{"formula": "RuO2", "sg": "P42/mnm", "xc": "DFT-LDA", "spin moment of Ru [μB]": 0.00}